Calculated properties

- CsRbK2OI2 [I4mm]: DFT (r2SCAN) (remark: without LO-TO splitting) highest-frequency Γ mode without LO–TO splitting 269 1/cm
- YNiZn4 [#160], constrained to the YPdZn4 lattice: DFT-PBEsol density of states within about 0.2 eV of the Fermi energy 0.576 states/eV per atom
- BaHfBi2 [#166], +2% (0001) biaxial strain, out-of-plane dimension fixed: DFT-PBEsol density of states within about 0.2 eV of the Fermi energy 0.253 states/eV per atom, average v_F 5.509 10⁵ m/s, strain energy per atom 8.117 meV/atom, average in-plane stress (σ_xx + σ_yy)/2 (tensile > 0) 1.892 GPa
- ditantalum silicide [#140], +1.2% axial strain in the [100] direction: DFT-PBEsol wavenumber of the lowest-lying optical phonon at the Brillouin zone centre (negative if imaginary) 110.1 1/cm
- PbClI [#62]: SCAN0 calculated E_g 4.42 eV
- HfPtS3Te [#156]: DFT (r2SCAN) electron effective mass m* 0.65 m0
- RuCo2Ni2 [C2/m]: HSEsol net magnetic moment μ 1.41 Bohr magnetons per atom
- Cs2CaMnBr6 [#164]: r2SCAN+rVV10 cell volume per atom 33.9 Å3/atom
- C3Si4Ge7 [#160]: DFT (r2SCAN) density 4.514 g/cm3, average nearest-neighbor distance 2.151 Å, lattice parameter along the a axis 3.641 Å, length of lattice vector c 63.12 Å, average nearest-neighbor distance at the 4-coordinate C site 2.138 Å
- ordered Cs0.5Rb0.5SnBr3 [#155]: DFT (r2SCAN) cell volume per atom 38.6 Å3/atom
- WHfSi2 [P21/m]: optPBE-vdW cell volume per atom 16.0 Å3/atom
- aluminum monotelluride [#160]: MACE-MPA-0+D3(BJ) (machine-learned potential) cell volume per atom 30.7 Å3/atom
- Cd2YAsO6 [#146]: DFT-PBEsol total (electronic + ionic) dielectric constant 20.5
- ScRhH6 [#166]: PET-OMat-S (machine-learned potential) elastic constant C44 9.68 GPa, ν (Hill average) 0.311, speed of sound (longitudinal, polycrystalline) 5.381 km s⁻¹, aggregate shear-wave velocity V_S 2.816 km s⁻¹, Debye temperature from elastic wave velocities 481.9 K
- ordered In1.5Al0.5AsBi [#156]: DFT (r2SCAN) (remark: without LO-TO splitting) highest-frequency Γ mode without LO–TO splitting 325 1/cm
- PtPd2 [P-3m1]: DFT-PBEsol cell volume per atom 14.7 Å3/atom
- ordered CaBr0.5Cl3.5 [#1]: PET-MAD-S 1.6 (machine-learned potential) aggregate shear-wave velocity V_S 1.820 km s⁻¹, Debye temperature from elastic wave velocities 201.4 K
- NaCaLuH6 [#174]: r2SCAN+SOC cell volume per atom 10.7 Å3/atom
- BaPtAlSn2 [#44]: MACE-MPA-0 (machine-learned potential) cell volume per atom 25.9 Å3/atom
- HfZrCu2 [P4mm], on the lattice of HfZrAg2: DFT (r2SCAN) ab-plane ρ × λ 10.98 10⁻¹⁶ Ω m², ρλ product along [001] 21.07 10⁻¹⁶ Ω m²
- LuScZnIn [#139], under biaxial strain of -3% in the (110) plane: DFT-PBEsol (remark: without LO-TO splitting) highest-frequency Γ mode without LO–TO splitting 215 1/cm
- K3Ga3S3Te2Se [#157]: r2SCAN+D3(BJ) wavenumber of the lowest-lying optical phonon at the Brillouin zone centre (negative if imaginary) -125.5 1/cm
- ScHfZnCd [#99], constrained to the ScHfZnIn lattice: rev-vdW-DF2 density of states within about 0.2 eV of the Fermi energy 0.829 states/eV per atom, average v_F 3.096 10⁵ m/s
- ordered LiIn0.5Al0.5SSe [#5]: DFT (r2SCAN) formation enthalpy -1.24 eV atom⁻¹